Simulation summary

| formula | symmetry | theory | Reuss bulk modulus at 300 K by PBEsol [GPa] |
|---|---|---|---|
| Li4Mg2GaAl intermetallic | P-4m2 | PBEsol, Reuss's bound at 300 K | 32 |
| SrRu2P2 (strontium ruthenium phosphide) | I4/mmm | PBEsol, Reuss's bound at 300 K | 75 |